DFT results

Formula, Symmetry, System, Method, Remark, Result
CH3OH* dissociation to CH3O* + H* at the (211) surface of iridium, -, -, rev-vdW-DF2, -, stretched O-H bond length in the TS geometry (bond breaking) 1.39 angstrom; magnitude of the imaginary frequency at the transition state in the rigid-slab approximation 1105 cm-1; transition-state net Bader charge of the adsorbate -0.14 e; zero-point vibrational energy correction to the forward reaction barrier -0.20 eV
gas-phase dissociative ionization e⁻ + AlMe3(NCMe) → AlMe3⁺ + MeCN + 2 e⁻, -, NCMe: acetonitrile, CCSD(T)//ωB97X-D3(BJ), not checked against measurements, thermodynamic threshold energy at 0 K 9.71 eV
monoclinic HfO2, -, "In_Hf-C_O complex, charge +3, at a 3-fold site of O, C1 symmetry, local vibrational mode: the 3rd highest of 3", r2SCAN, the structure may be metastable in r2SCAN, kinetic energy distribution (KED) fraction for the C atom in the defect 0.55; mode kinetic energy fraction on O at 1.40 Å from the defect's C 0.16; mode kinetic energy fraction on O at 1.42 Å from the defect's C 0.13; mode kinetic energy fraction on O at 1.45 Å from the defect's C 0.05
amorphous In-Ga-Zn oxide (In:Ga:Zn = 3:1:2), -, "O atom (neighbours Ga at 1.90 Å (which has 4 O), Zn at 1.96 Å (3 O), Zn at 2.08 Å (4 O), In at 2.26 Å (5 O); 2.98 Å from the defect) at an O vacancy (charge +2; the missing O was bonded to 1 In and 2 Zn; nearest metals Zn at 2.2 Å, In at 2.6 Å, Zn at 2.9 Å, Zn at 3.2 Å and In at 3.2 Å)", r2SCAN ΔSCF, "not checked against measurements; a learned potential made the glass; without the cell's charged background, about 0.2 eV higher per unit of positive charge", core-electron binding energy shift ΔCEBE of O 1s from the O mean in the defect-free film 1.21 eV
the gas-phase reaction ReO3(NH2) → ReO3 + NH2, -, -, a collision-limit estimate on PBE0-D3(BJ), not checked against measurements, log10 of the upper-bound first-order rate constant (s⁻¹) in the high-pressure limit at 200 °C -24.4; log10 of the upper-bound first-order rate constant (s⁻¹) in the high-pressure limit at 300 °C -17.0; log10 of the upper-bound first-order rate constant (s⁻¹) in the high-pressure limit at 400 °C -11.9
AlH2(dmap) adsorbed on Al/Ni-terminated NiAl(110), -, dmap: 1-dimethylamino-2-propoxide, detailed balance with unit sticking on rev-vdW-DF2, this method missed its lab check on binding energies, base-10 logarithm of the desorption rate constant in s⁻¹ at 200 °C -4.3; base-10 logarithm of the desorption rate constant in s⁻¹ at 300 °C -0.5; base-10 logarithm of the desorption rate constant in s⁻¹ at 400 °C 2.2
GaN, P6_3mc, "Na interstitial at the (0001) I1 stacking fault, charge +1", r2SCAN, -, Bader charge on Na at the most stable fault site 0.77 e; shortest interatomic distance from Na at its lowest-energy position in the fault 2.02 angstrom; QTAIM charge of Na at a site remote from the fault 0.79 e; nearest-neighbor distance of Na far from the fault 2.131 angstrom
gaseous Zr(OMe)4(PH3), -, -, PBE0-D3(BJ), -, "shortest Zr-O distance, centre to ligand 1.922 angstrom; longest Zr–O distance from central atom to ligand 1.946 angstrom; Zr-P bond length (central atom to ligand) 3.184 angstrom; intrinsic atomic orbital charge on the central Zr 1.56 e; QTAIM atomic charge q(Zr) at the central atom 2.64 e"
Cl on O's site in amorphous In-Ga-Zn oxide (In:Ga:Zn = 1:1:4), -, "at an O site originally bonded to Zn at 1.97 Å, Zn at 1.97 Å, In at 2.08 Å, In at 2.48 Å", DD-PBE0, a learned potential made the glass; not checked against measurements; one site in one model; includes a lasting rearrangement of the glass, "energy change on filling the oxygen vacancy from ½Cl2 (charge 0 before and +1 after, Fermi level at the conduction band edge, negative if favourable) -1.43 eV; energy change on filling the oxygen vacancy from ½Cl2 (charge +2 before and +1 after, Fermi level at the conduction band edge, negative if favourable) -2.53 eV"
amorphous Ga-Zn mixed oxide with a molar Ga-to-Zn ratio of 2:1, -, "O atom (neighbours Ga at 1.83 Å (which has 5 O), Zn at 1.83 Å (4 O), Ga at 1.85 Å (4 O); 2.98 Å from the defect) at an O vacancy holding one H (charge +1; as H on metal; the missing O was bonded to 3 Ga; nearest metals Ga at 1.9 Å, Ga at 2.4 Å, Ga at 2.6 Å, Ga at 3.0 Å and Zn at 3.3 Å)", r2SCAN, "not checked against measurements; a learned potential made the glass; includes a lasting rearrangement of the glass; without the cell's charged background, about 0.2 eV higher per unit of positive charge; with the core hole its sign may differ", initial-state O 1s core-level binding energy shift relative to the O average in the defect-free film -0.81 eV; initial-state O 1s core-level binding energy shift relative to the same atom in the defect-free structure -0.41 eV
"InGaZnO4 (amorphous, quench rate = 3 K/ps)", -, "O atom (bonded to 1 In, 2 Ga and 1 Zn; 4.00 Å from the defect) at interstitial H (charge -1; as a hydroxyl; nearest metals Zn at 2.2 Å, In at 2.6 Å, Ga at 2.6 Å, In at 2.7 Å and In at 2.8 Å)", LAK on r2SCAN geometries, "such values missed their lab check; a learned potential made the glass; metals trap two of the electrons, and in HSE06 such forms are almost never as stable as charge +1; includes a lasting rearrangement of the glass", nuclear quadrupole coupling constant C_Q of ¹⁷O -2.04 MHz
the reaction Ru(EtCp)2* + H* → Ru(EtCp)* + EtCpH* on Al-terminated RuAl(100), -, EtCpH: 1-ethylcyclopentadiene, harmonic transition-state theory on rev-vdW-DF2, "this method missed its lab check on barriers; only an estimate, as no saddle converged", "log10 of the forward reaction rate per site in s⁻¹ at unit coverages and 200 °C -10.3; log10 of the forward reaction rate per site in s⁻¹ at unit coverages and 300 °C -6.3; log10 of the forward reaction rate per site in s⁻¹ at unit coverages and 400 °C -3.5; common logarithm of the rate constant of the back reaction in s⁻¹ per site, at 300 °C and unit coverages -21.2"
Mo substituting for one Al atom at a depth of 5.5 Å in Al-terminated γ-TiAl(110), -, indices of the four-atom cell, RPBE on rescaled rev-vdW-DF2 geometries, the same calculation in rev-vdW-DF2 missed its lab check on pure metals, substitutional energy of Mo at the Al site (μ_Mo and μ_Al from the pure solids) 0.67 eV
CaMgSi2O6 in non-crystalline form, -, "reaction Ca-O + H2O → Ca-OH + H-O of one molecule with one Ca-O bond, at one 2.36 Å bond picked as typical, with the attacked Ca bonded to 6 O, and the leaving O to 1 Si, 1 Mg and 1 Ca at angles of 104° and 129° to the bond", PBE0-D3(BJ) on r2SCAN+rVV10 geometries, "barely checked against measurements; a learned potential made the glass; other bonds change too; probably about 0.2 eV too low, to judge by coupled cluster on molecules; the search is unsure in glasses with a metal; the attacked bond doesn't fully break", saddle-point energy (isolated molecule + pristine glass taken as zero) 1.06 eV; energy barrier relative to the most stable pre-reaction complex at the bond 2.03 eV
"OH-terminated α-cristobalite SiO2(101), 4.9 single SiOH/nm²", -, "reaction O-Hf(OMe)3* + H → O-Hf(OMe)2* + MeOH (ligand's removal by a hydrogen atom; following O-H* + Hf(OMe)4 → O-Hf(OMe)3* + MeOH; the grafted Hf is bonded to one O and one OH of the surface), 1.63 nm² cell", r2SCAN+rVV10, -, Bader atomic charge Q(Hf) of the reacting atom in the transition-state structure 2.55 e; Bader atomic charge Q(O) of the reacting atom in the transition-state structure -1.11 e; Bader atomic charge Q(H) of the reacting atom in the transition-state structure 0.03 e
a free-standing (100) film of 6 cation layers cut from non-polar orthorhombic (Pbcn) Hf0.5Zr0.5O2, -, "indexed on a 4.9 × 5.7 × 5.2 Å cell, Hf and Zr in alternate planes, with 2 H2O taken up on each face per 30 Å² cell", PBEsol on r2SCAN+rVV10 geometries, not checked against measurements, energy with respect to the bulk monoclinic (P21/c) phase and isolated H2O at 0 K 112.3 meV per cation; parent-crystal ΔE vs. bulk monoclinic (P21/c) 146.2 meV per cation